Simulation summary

Formula  Space group  Case  Theory  Remark  Result
wurtzite gallium nitride  P6₃mc  calcium-magnesium pair (Ca_Ga–Mg_Ga), charge 0, spin 1, about C1 symmetry, nucleus: Ga with 4 N at 1.92 to 1.95 Å, 1.93 Å from the atom with the most spin  PBEsol on HSE06 geometries  the sign means little, as η is near 1  nuclear quadrupole coupling constant (NQCC) of gallium-69 -8.45 MHz
monoclinic gallium(III) oxide  -  lithium-nitrogen pair (Li_Ga–N_O), charge +1, spin 1, on the Ga site with 4 O at a mean 1.84 Å and the O site with 3 Ga at a mean 1.91 Å, about C1 symmetry, nucleus: Ga with 4 O at 1.83 to 1.85 Å, 3.99 Å from the atom with the most spin  r2SCAN on HSE06 geometries  -  nuclear quadrupole coupling constant (NQCC) of gallium-69 16.4 MHz; net spin within the atom's Voronoi cell 0.002 electrons